First-principles data

According to ωB97M(2)//PBE0-D3(BJ), the gas-phase reaction Al(MeCp)I2 → AlHI2 + cyclo[C(CH2)CHCHCHCH] (remark: the same calculation in ωB97M-V missed its lab check on main-group barriers; a bond opens before this saddle, over an unknown barrier) has an activation enthalpy at 298 K (one step) of 212.6 kJ/mol. According to transition-state theory on rev-vdW-DF2//r²SCAN+rVV10, the reaction [CH3O3S]* + Mo(CO)6 → [CH3O3S]Mo(CO)5* + CO at a full inhibitor layer of methanesulfonic acid (bound by MeSO3H + OH* → CH3SO3* + H2O; 3.6 per nm²) on amorphous Al2O3 with 7.2 OH per nm² (1.11 nm² cell, gas at 10 Pa) (remark: not checked against measurements; one patch of a glass that a learned potential made; the slab has a lower form; with estimated vibrations) has a Arrhenius activation energy of the reaction from the adsorbed state (250 °C) of 1.34 eV, a log10 of the rate constant of the reaction from the adsorbed state in s⁻¹ (250 °C) of 0.6, a log10 of the reverse rate constant in s⁻¹ (250 °C) of 8.4 and a log10 of the reaction probability per collision (250 °C) of -13.8. At the ωB97M-V//ωB97X-D3(BJ) level, the process GaF2I(g) + e⁻ → GaFI(g) + F⁺(g) + 2e⁻ (remark: not checked against measurements) shows a thermochemical threshold energy at 0 K of 22.47 eV. According to r²SCAN on HSE06 geometries, Zn on Si's site next to interstitial F in diamond cubic Si (Fd-3m) (charge +1, spin 1, about Cs symmetry, nucleus: Si with 4 Si at 2.34 to 2.36 Å, 6.81 Å from the atom with the most spin, mean of 2 alike) (remark: the ground state is unsure; not fully relaxed; sensitive to the k-mesh) has a net spin on the atom (in its Voronoi cell) of 0.035 electrons. At the r²SCAN+rVV10 level, hexagonal 4H-NdScO3 (P31c, stress-free) (remark: not checked against measurements; the 4H hexagonal cell's phonons weren't tested) shows a shortest lattice constant of 5.681 Å, a middle lattice constant of 5.681 Å, a longest lattice constant of 9.954 Å, a volume per formula unit of 69.55 Å³ and a largest displacement from an ideal site of 0.96 Å. According to rev-vdW-DF2, CH2CH_ads → CH2C_ads + H_ads on aluminum-terminated theta-phase CuAl2(001) (remark: this method missed its lab check) has an activation barrier from the adsorbed reactant of 1.23 eV. At the r²SCAN+rVV10 level, a surface Al atom (bonded to 6 Ni and 4 Al, and to O of the adsorbate; 0.1 Å above the adsorbate-free surface's top heavy atom; one of 2 alike) beside reacted CO2 (split into O (on Al and Ni) and CO (on Ni)) on bare NiAl(110) (coverage 1.08 per nm²) (remark: other products may be lower) shows a shortest bond length Al-Ni of 2.48 Å, a longest bond length Al-Ni of 2.64 Å, a shortest bond length Al-Al of 2.84 Å, a longest bond length Al-Al of 2.96 Å and a bond length Al-O (to the adsorbate) of 1.80 Å. At the r2SCAN level, Cl on O's site next to interstitial H in monoclinic ZrO2 (P21/c) (charge 0, at a 3-fold site of O, C1 symmetry, local vibrational mode: the 2nd highest of 3) shows a share of the mode's kinetic energy (on the defect's H) of 0.95. According to B2GP-PLYP-D3(BJ)//ωB97X-D3(BJ), gaseous AlF2 (name: aluminium difluoride) (remark: not checked against measurements) has a vertical ionization energy of 9.58 eV, a vertical electron affinity of 1.62 eV, an adiabatic electron affinity of 1.88 eV and an anion vertical detachment energy of 2.20 eV. According to r2SCAN, a Ga atom (with a share of the trapped electrons; neighbours O at 1.89, 1.90 and 1.96 Å; nearest metal Zn at 2.52 Å; 1.57 Å from the defect) at an O vacancy (charge 0; the missing O was bonded to 1 Ga and 2 Zn; nearest metals Ga at 1.6 Å, Zn at 1.7 Å, Zn at 2.4 Å, Zn at 2.8 Å and Zn at 2.8 Å) in a-Ga-Zn-O (cation ratio Ga:Zn = 1:5) (remark: such values missed their lab check; a learned potential made the glass) has a quadrupole coupling C_Q of ⁷¹Ga of -17.5 MHz and a field-gradient asymmetry η of 0.41. At the r²SCAN with semicore states level, a Zn atom (bonded to 4 O at 1.87 to 2.12 Å) in amorphous In-Ga-Zn oxide (In:Ga:Zn = 2:2:1) (defect-free, quenched sample 7) (remark: such values missed their lab check; a learned potential made the glass) shows a quadrupole coupling C_Q of ⁶⁷Zn of 29.1 MHz. According to HSE06, O vacancy with added N near the amorphous HfO2/amorphous In3GaZn2O8 interface (in the amorphous In3GaZn2O8, 0.5 Å away from interface 1) (remark: one site in one model; the glass itself may hold the carrier; includes a wider rearrangement of the stack; this method missed its lab check) has a transition level above valence band of amorphous In3GaZn2O8 (+3/0) of 1.49 eV and a transition level above valence band of amorphous In3GaZn2O8 (0/-1) of 1.87 eV. At the r2SCAN level, the oxygen interstitial (O_i) in zinc-blende GaAs (ground-state structure at each charge state q) (remark: one charge would lose its carrier to a band) shows a transition level above valence band (0/-2) of 0.97 eV, a pressure coefficient of the transition level's height above the valence band (0/-2) of -17 meV/GPa and a pressure coefficient of the transition level's depth below the conduction band (0/-2) of 128 meV/GPa. According to optB88-vdW//rev-vdW-DF2, the reaction ZnCl* → Zn* + Cl* on Ru(0001) (remark: the same calculation in rev-vdW-DF2 missed its lab check) has an activation barrier from the adsorbed reactant of 0.00 eV. At the optB88-vdW//rev-vdW-DF2 level, the elementary step CNH2(ads) → NH2(ads) + C(ads) on tetragonal MoSi2(112) with Si termination (remark: the same calculation in rev-vdW-DF2 missed its lab check) shows an activation barrier from the adsorbed reactant of 1.05 eV. At the r²SCAN-D4//ωB97X-D3(BJ) level, the gas-phase dissociative electron attachment e⁻ + Hf(CF3)(OMe)3 → Hf(CF3)(OMe)2⁻ + OCH3 (remark: not checked against measurements) shows a thermochemical threshold energy at 0 K of 4.63 eV. At the transition-state theory on HSE06-D3(BJ)//r²SCAN+rVV10 level, the reaction MoO2Cl2 → MoO2Cl* + Cl* at a full inhibitor layer of aniline (bound by aniline + OH* → C6H6N* + H2O; 4.3 per nm²) on amorphous InGaZnO4 with 6.9×10¹⁴ OH/cm² (in-plane cell area 1.16 nm², pressure of the gas 10 Pa) (remark: not checked against measurements; an unconfirmed saddle; one patch of a glass that a learned potential made; the slab has a lower form; with estimated vibrations) shows a log10 of the rate constant of the reaction from the adsorbed state in s⁻¹ (400 °C) of 7.3. At the HISS level, a twofold-coordinated O with a dangling bond (bonded to two Hf) near the a-HfO2/monolayer-WSe2 interface (in the amorphous HfO2, 1.2 Å away from interface 2) (remark: one site in one model; shallow levels aren't counted) shows a stable charge across the gap of monolayer WSe2 of -1 e. According to B2GP-PLYP-D3(BJ)//ωB97X-D3(BJ), the gas-phase dissociative electron attachment e⁻ + ReOBr → ReO + Br⁻ (remark: not checked against measurements; a ground state's spin is unsure; lacks the spin-orbit correction) has a thermochemical threshold energy at 0 K of 0.84 eV. According to r²SCAN+rVV10, the band of the antisymmetric Mo-F stretch of F bonded to Mo (2 modes per cell) at the reacting site after the step N-MoF5* + N2H4 → N-MoF4(NHNH2)* + HF (earlier: MoF6 binds at N-H and loses F as HF; one surface proton had also moved) on β-Si3N4(0001) with 6.0 NH2 and 6.0 NH per nm² (1.5 nm² cell) (remark: the product may have lower forms; less sure, as it couples to atoms that were held) has a share of the named motion in the band of 68 %. According to HSE06 (relaxed in HSE06), interstitial oxygen in amorphous indium gallium zinc oxide (In:Ga:Zn = 2:1:2) (site where the defect of charge 0 relaxes into a peroxide species, one O with Ga and In neighbors at 1.98 and 2.24 Å, its partner with Zn neighbors at 1.95 and 1.99 Å) (remark: a learned potential made the glass; not checked against measurements, and a related check on crystals missed; one site in one model) has a transition level above valence band (0/-2) of 1.39 eV. According to harmonic transition-state theory on rev-vdW-DF2, the elementary step HCOOH* → HCOO* + H* on CO-covered Rh(111) with 6.0 preadsorbed CO per nm² (surface cell area 1.01 nm²) (remark: this method missed its lab check on clean surfaces' barriers; any barrier to entering the layer is left out) has a log10 of the reaction probability per collision from the gas (300 °C, if the layer doesn't block it) of -0.1. According to RPBE + Boltzmann transport with electron-phonon scattering, OsAl (Pm-3m) (remark: the same calculation in r2SCAN missed its lab check on Hall coefficients for a constant mean free path) has an ordinary weak-field Hall coefficient at 295 K (negative if electron-like) of 1.25 ×10⁻¹⁰ m³/C and a phonon-limited Hall mobility at 295 K of 18 cm²/(V s). At the r²SCAN+rVV10 level, (111)-oriented polar orthorhombic Hf0.5Zr0.5O2 (space group Pca2_1) between short-circuited (0001)-oriented ruthenium electrodes (6 cation planes thick, ordered alloy, at -1% biaxial strain, hcp Ru strained to fit the film, abrupt single-domain model, polarization counted from cubic fluorite) (remark: not checked against measurements) shows an out-of-plane zero-field polarization of the structure in the film's middle (counted from cubic fluorite) of 36.7 μC/cm², an electric displacement field in the film's middle of 37.4 μC/cm², an out-of-plane strain in the film's middle (relative to the bulk at the same in-plane lattice) of 0.0 % and a mean out-of-plane polar cation-anion offset in the bulk of 0.18 Å. At the LAK on r²SCAN geometries level, an O atom (bonded to 1 In and 2 Ga at 1.83 to 2.11 Å) in a-In-Ga-O (cation ratio In:Ga = 1:1) (quenched structure 4, no defects) (remark: such values missed their lab check; a learned potential made the glass) shows a quadrupole coupling C_Q of ¹⁷O of 2.48 MHz. According to PBEsol (partly with r²SCAN force constants) + T-matrix and Boltzmann transport, a tantalum dopant on a silicon site (Ta_Si) in 4H-SiC (No. 186) (1×10²⁰ cm⁻³ defects of charge +1 on quasi-cubic Si sites of the 4H lattice, mean over crystal directions, ignoring scattering by free carriers) (remark: the same calculation in r2SCAN missed its lab check on dopants that give free carriers; from a small supercell, whose images affect the defect strongly) has a lattice thermal conductivity at 300 K (with only the defect's mass change) of 136 W/(m K). According to a mean-field microkinetic model on r²SCAN+rVV10//rev-vdW-DF2 (worse than guessing on published processes), thermal ALD of NiSi on Ni/Si-terminated NiSi(111) from Ni(CH2CHCH2)2, then SiH2I2 (doses: 10 Pa for 2 s then 100 Pa for 10 s, with 5 s purges) (remark: this model missed its lab check; growth from the precursor alone may be false; the model has no sink for the precursor's carbon, so any that stays limits growth; some by-products' volatility is assumed; self-limited growth, off the film's composition, with solid C favoured) has a net Ni growth per cycle (300 °C) of 3.9 atoms/nm² and a net Si growth per cycle (300 °C) of 7.7 atoms/nm². At the r²SCAN+rVV10 level, one NO molecule in amorphous SiCN:H with a hydrogen content of 21 at.% (simulation cell Si46N32C26H28) (lowest-energy site in one cell, centered 2.41 Å from the nearest atom of the pristine glass, shortest contact O–H 2.35 Å) (remark: not checked against measurements; the glass is a bond-switching model; the search can miss sites where the gas takes an electron or reacts; for the intact gas, which may also react with the glass) shows a solution energy (from the free gas, negative if bound) of -0.37 eV and a zero-point correction to the solution energy of 0.03 eV. According to LDA on r²SCAN+rVV10 geometries, La substituting for Hf paired with an O vacancy at the 180° domain wall on (010) in polar orthorhombic (Pca2₁) HfO2 (with the tetragonal pattern reversed and the polar layers in register, which is locally Pbca, charge +1, defect at (0, 0, 0) and (0.25, -0.25, 0.25) of the non-polar parent's cell, 3-fold O site, one defect per 53 Å² of wall, wall moving with oxygen staying in its cation tetrahedron) (remark: not checked against measurements) has a barrier for the same area of wall without the defect of 1.975 eV. At the LAK on r²SCAN geometries level, an O atom (bonded to 1 In and 3 Ga; 3.82 Å from the defect) at an O vacancy (charge +2; the missing O was bonded to 3 In and 1 Ga; nearest metals In at 2.1 Å, Ga at 2.1 Å, In at 2.4 Å, In at 2.7 Å and Ga at 3.1 Å) in a-In-Ga-O (cation ratio In:Ga = 2:1) (remark: such values missed their lab check; a learned potential made the glass) shows a quadrupole coupling C_Q of ¹⁷O of -2.59 MHz. At the transition-state theory on r²SCAN+rVV10 level, the reaction HfCp(NMe2)3 → Hf(C5H5)(NMe2)2* + NMe2* (HfCp(NMe2)3 = (cyclopentadienyl)tris(dimethylamido)hafnium) at a full inhibitor layer of butanethiol (bound by BuSH → C4H9S* + ½ H2; 6.1 per nm²) on bare Cu(111) (1.48 nm² cell, gas at 10 Pa) (remark: not checked against measurements; a surface atom is drawn up, over an unknown barrier; from a constrained structure, not a true saddle; includes a rearrangement of the surface; the final products' energy is unknown; the inhibitors move aside, over an unknown barrier; with estimated vibrations) shows a log10 of the net rate per site in s⁻¹, ignoring competing reactions (150 °C) of -39.0, a log10 of the net rate per site in s⁻¹, ignoring competing reactions (250 °C) of -32.6 and a log10 of the net rate per site in s⁻¹, ignoring competing reactions (350 °C) of -28.2. At the LDA level, monoclinic HfO2, space group P21/c, doped with chromium (6.25% of cation sites) and containing 1.56% compensating oxygen vacancies (stress-free, Hf30Cr2O63 SQS supercell, one configuration) shows a mean static permittivity (at fixed strain) of 17.4, a lowest principal static permittivity (at fixed strain) of 14.6, a middle principal static permittivity (at fixed strain) of 17.9 and a highest principal static permittivity (at fixed strain) of 19.7.